r2SCAN molecular dynamics run on initially bare cubic TaN(100), then modified (added O: 7.8 per nm²), recoil ejection of O from the surface, 11.1 eV primary knock-on atom O in the topmost position, 2 O–Ta bonds to the slab, directed along the normal toward vacuum, 0.77 nm² cell, 0 K, one simulation finished: height of the O atom above its initial position at 4.75 fs = 0.54 Å, height of the O atom above its initial position at 10.06 fs = 1.07 Å, height of the O atom above its initial position at 15.41 fs = 1.51 Å, height of the O atom above its initial position at 23.36 fs = 2.03 Å, height of the O atom above its initial position at 32.78 fs = 2.54 Å, height of the O atom above its initial position at 43.34 fs = 3.04 Å
r2SCAN molecular dynamics run on bare anatase TiO2(001), recoil ejection of O from the surface, single trajectory, O bonded to 2 Ti atoms of the slab and 0.01 Å lower than the highest atom, given 10.17 eV of kinetic energy along the outward normal, 1.28 nm² supercell, T = 0 K finished: height of the O atom above its initial position at 59.25 fs = 3.56 Å, height of the O atom above its initial position at 73.99 fs = 4.01 Å
r2SCAN molecular dynamics run on initially bare TiN(100), then modified (N replaced by O: 1.4 per nm²), recoil ejection of O from the surface, kick along the outward normal to the O atom, which has 5 O-Ti bonds to the surface and lies 0.14 Å below the highest atom, 0.71 nm² cell at 0 K, one trajectory after a recoil of 8.929 eV finished: height of the O atom above its initial position at 5.25 fs = 0.54 Å, height of the O atom above its initial position at 10.77 fs = 1.08 Å, height of the O atom above its initial position at 15.81 fs = 1.52 Å, height of the O atom above its initial position at 22.83 fs = 2.05 Å, height of the O atom above its initial position at 31.69 fs = 2.58 Å, height of the O atom above its initial position at 41.08 fs = 3.02 Å